When CCCHCHCO adsorbed on the Ir(100) surface is calculated with optB88-vdW//rev-vdW-DF2 (remark: the same calculation in rev-vdW-DF2 missed its lab check), the ΔEf (vs. CH4(g), H2O(g), H2(g)) is 5.08 eV.